First-principles data

Task: estimate the r²SCAN+rVV10 result for chalcopyrite AgGaTe2 (101) on an orthorhombic MgGeN2 (010) substrate.
Answer: interface separation energy 1.06 J/m2, shortest interatomic distance across the interface 1.93 Å and interfacial dipole energy 0.62 eV